rutile SnO2 (P42/mnm), Al on Sn's site, charge +1, spin 1, about C1 symmetry, nucleus: Sn with 6 O at 2.03 to 2.25 Å, 2.25 Å from the atom with the most spin, mean of 2 alike by PBEsol on HSE06 geometries (remark: not a gapped ground state in this method; the isotropic part lacks core polarization) => Fermi contact term of the ¹¹⁹Sn hyperfine interaction 74.6 MHz, axial hyperfine parameter b(¹¹⁹Sn) in A∥ = a + 2b 1.56 MHz